First-principles data

DFT (PBE) predicts that ordered AlP0.75Sb0.25 (R3m, no. 160) (+1% strain applied along the [0001] axis) has a mean transverse strain of -0.198 %.

DFT (PBEsol) predicts that ordered PbS0.25Se0.75 (I4/mmm, no. 139) (+0.75% strain applied along the [001] axis) has a mean transverse strain of -0.065 %.

DFT (PBE) predicts that PbSi7C8 (P3m1) (-1% uniaxial strain along [0001]) has a mean transverse strain of 0.117 %.

DFT (PBE) predicts that LaNi2P2 (I4/mmm, no. 139) (-1% strain applied along the [110] axis) has a mean transverse strain of 0.339 %.

PBE+D3(BJ) gives Sn2PtSe6 (P-3m1, no. 164) (-1.2% strain applied along the [11-20] axis) a mean transverse strain of 0.450 %.

DFT (PBE) predicts that FePtNi6 (P4/mmm, no. 123) (+1% strain applied along the [110] axis) has a mean transverse strain of -0.289 %.

DFT (PBE) predicts that YBi2O4Cl (P4/mmm, no. 123) (+0.75% strain applied along the [001] axis) has a mean transverse strain of -0.073 %.

DFT (PBEsol) gives Sc2AlN3 (P-3m1, no. 164) (-0.8% strain applied along the [0001] axis) a mean transverse strain of 0.141 %.